Calculated properties

Formula, Case, Theory, Remark, Result
clean (100) surface of Si0.5Ge0.5 with a p(2×2) arrangement of buckled dimers, "one impact of a neutral 50 eV Ar atom, incident along the normal, aimed at a point 0.1 Å from the highest atom, which is Ge, on a line that passes 0.09 Å from Ge at the top and 1.84 Å from Ge 1.7 Å below the top, slab at 0 K, at the moment of the greatest force on the projectile", r²SCAN molecular dynamics, "one trajectory, not a mean", force acting on the projectile 125.3 eV/Å; nearest-neighbour projectile–Ge separation d_NN 1.31 angstrom; kinetic energy of the projectile 10.46 eV
bare amorphous Al2O3, "one impact of a neutral 5 eV H atom, incident along the normal, on a line that passes 0.79 Å from O 0.6 Å below the top and 0.88 Å from Al 1.2 Å below the top, slab at 0 K, at the moment of the greatest force on the projectile", r²SCAN molecular dynamics, "one trajectory, not a mean; a learned potential made the glass", force acting on the projectile 13.5 eV/Å; nearest-neighbour projectile–O separation d_NN 0.95 angstrom; projectile depth below the topmost host atom (negative if above) 0.33 angstrom; kinetic energy of the projectile 0.55 eV
initially bare Cu(111) after adding 9.1 Cl per nm², "one impact of a neutral 25 eV Ar atom, normal incidence (θ = 0°), target point 0.1 Å from the highest Cu atom, passing 1.83 Å from Cl 1.6 Å above the top and 1.97 Å from Cl 1.6 Å above the top, slab held at 0 K, at F_max on the projectile", r²SCAN molecular dynamics, "one trajectory, not a mean", force acting on the projectile 26.0 eV/Å; kinetic energy of the projectile 1.65 eV